Simulation summary

monoclinic Rb2BaCd2SeS3 (Cm) by DFT-PBEsol -> atomic volume 31 Å³ per atom
Sr-Pt-Zn compound SrPtZn, (10-10) film, film thickness ~12 Å, plane indexed on the ordered lattice by DFT-r2SCAN -> electron work function 2.3 eV
Ga4As3Bi (P-43m), Sn substituting for Bi, 1 in 4 by PET-OMat-S (machine-learned potential) -> ΔE_sub 0.1 eV
tetragonal Ir-Co-Al compound Ir2CoAl3 (P4/mmm), neutral antisite cobalt on the iridium sublattice, relative to the pure elements, supercell of 24 atoms by DFT-PBEsol -> formation enthalpy 0.8 eV
tetragonal Mg-La-Al compound Mg4La5Al (P4/mmm), (110) slab, 5.5 Å thin film by DFT-r2SCAN -> density of states within about 0.2 eV of the Fermi energy 1.379 states/eV per atom
monoclinic ZnHgGeTe4 (C2) by PET-OMAD-S (machine-learned potential) -> atomic volume 30 Å³ per atom
cubic potassium manganese hydride K2MnH6 (Fm-3m), (110) slab, 8.6 Å thin film by DFT-PBEsol -> surface energy γ 0.2 J/m2
BaPd2SnSb (P4/nmm), (100) surface, 7.0 Å film by DFT-HSE06 -> density of states within about 0.2 eV of the Fermi energy 0.519 states/eV per atom
gray antimony (Sb) by DFT-HSE06 -> density of states within about 0.4 eV of the Fermi energy 0.127 states/eV per atom
monoclinic yttrium platinum phosphide Y2Pt6P (C2/m) by DFT-PBEsol -> formation energy from the elements -1.0 eV per atom
tetragonal La-Ag-Al compound LaAg6Al2 (P4/mmm), neutral lanthanum vacancy, 36-atom supercell by optB88-vdW -> density of states within about 0.4 eV of the Fermi energy 0.426 states/eV per atom
gamma-tellurium dioxide (P2_12_12_1), titanium-for-tellurium substitution, 1 out of 8 by ωB97X -> calculated maximum gap around the Fermi energy 9.066 eV, calculated HOMO-LUMO gap 9.066 eV [measured: undoped TeO2 (amorphous): optical gap 3.44 eV]
Co2Pt5Ni3 (C2/m) by OFR2 -> net spin moment 0.8 μB per atom
rhombohedral silver lead manganese chloride Ag2PbMnCl6 (R-3), (10-10) slab, 7.7 Å thin film by DFT-r2SCAN -> surface energy γ 0.2 J/m2
tetragonal Co-Al compound Co2Al3 (I4/mmm), manganese-for-cobalt substitution, 1 out of 10 by DFT-PBEsol -> ΔE_sub 0.7 eV
tetragonal Cd2SSe (I-42d), (110) slab, 4.2 Å thin film by PET-OMAD-S+D3(BJ) (machine-learned potential) -> surface energy γ 0.5 J/m2
rhombohedral magnesium mercury zinc sulfide MgHg2ZnS4 (R3m), gold-for-zinc substitution, 1 out of 4 by r2SCAN+rVV10 (remark: doubtful: the moment doesn't fit the electron count, so bands are partly filled on this k-mesh) -> net spin magnetisation per cell 0.556 Bohr magnetons, max. atomic spin moment ms 0.146 Bohr magnetons
orthorhombic GeSSe (Pmm2), sheet, 2L by HSE06+D3 -> calculated minimum direct energy gap 1.184 eV
monoclinic rhodium cobalt selenide Rh2CoSe6 (C2/m), (100) slab, 9.1 Å thin film by DFT-PBEsol -> surface energy γ 0.8 J/m2
L12 VPd3, (111) slab, 11.1 Å thin film by DFT-r2SCAN -> electron work function 4.6 eV
PdSn4 (P4/nbm), (100) surface, 12.9 Å film by DFT-PBEsol -> electron work function 4.3 eV
trigonal tantalum nickel phosphide TaNi2P2 (P-3m1), (11-20) slab, 14.6 Å thin film by DFT-r2SCAN -> mean nearest-neighbour (NN) spacing 2.236 Å, separation of the film's two opposite outermost atomic planes 13.09 Å, shortest interatomic distance 2.147 Å
trigonal lead hafnium zirconium oxide Pb3HfZr2O9 (P3m1), strontium-for-lead substitution (site 3 of 3), 1 out of 9 by DSH -> calculated maximum gap around the Fermi energy 4.938 eV, calculated HOMO-LUMO gap 4.938 eV
rhombohedral SnGe3S2Se2 (R3m), (11-20) slab, 9.8 Å thin film by DFT-PBEsol -> ionization energy 4.6 eV
monoclinic palladium tantalum telluride PdTa2Te6 (C2/m), sheet, 2L by r2SCAN+rVV10 -> cleavage energy 0.4 J/m2
chalcopyrite silver aluminium selenide, phosphorus-for-aluminum substitution, 1 out of 8 by DFT-r2SCAN -> ΔE_sub 4.0 eV
rhombohedral Sc2CSe (R3m), (11-20) slab, 5.6 Å thin film by optB86b-vdW -> ionization energy 3.9 eV
monoclinic Ge7S3Se2Te2 (Cm), neutral antisite selenium on the germanium sublattice (site 5 of 7), relative to the pure elements, supercell of 42 atoms by DFT-PBEsol (remark: doubtful) -> formation enthalpy 0.9 eV
monoclinic Co-Ni-Pt compound Co8NiPt2 (Cm) by DFT-HSE06 -> density of states within about 0.4 eV of the Fermi energy 0.310 states/eV per atom, spin polarization near the Fermi level -32.01 %
tetragonal Fe-Ru-Co-Ni compound FeRu4Co4Ni (P4/m) by PBEsol+SOC -> density of states within about 0.4 eV of the Fermi energy 1.369 states/eV per atom, max. atomic spin moment ms 2.559 Bohr magnetons, largest single-atom μ_orb (magnitude) 0.060 Bohr magnetons
cubic barium yttrium palladium oxide Ba2YPdO6 (Fm-3m), lanthanum-for-yttrium substitution, 1 out of 4 by DFT-HSE06 -> ΔE_sub 1.1 eV
tetragonal dicobalt germanide (P4/nmm), indium-for-germanium substitution, 1 out of 8 by PBEsol+DMFT -> largest local d moment surviving at long times in the paramagnet 0.544 Bohr magnetons, highest instantaneous on-site magnetic moment of the d electrons 1.487 Bohr magnetons